PBEsol predicts that Mg3Mn4O7 (Immm, #71) ((100) plane strained biaxially by -2.4%) has an average DOS within approximately ±0.4 eV of the Fermi level of 0.299 states/eV per atom, a spin polarization ratio near the Fermi energy of 9.48 %, a highest spin moment of any atom of 4.116 Bohr magnetons, a ΔE vs. the undeformed cell of 10.95 meV per atom and a mean in-plane normal stress in the tension-positive convention of -6.923 GPa.
PBE gives filled skutterudite EuOs4Sb12 (under uniaxial strain of +2% in the [111] direction) (remark: doubtful) an average DOS within approximately ±0.4 eV of the Fermi level of 0.568 states/eV per atom and a spin polarization ratio near the Fermi energy of 27.77 %.
PBE+D3(BJ) predicts that WSeTe (Pm, #6) has an average DOS within approximately ±0.4 eV of the Fermi level of 0.297 states/eV per atom.
AM05 predicts that LiCo7O8 (R-3m) (remark: doubtful) has an average DOS within approximately ±0.4 eV of the Fermi level of 1.278 states/eV per atom and a spin polarization ratio near the Fermi energy of -9.01 %.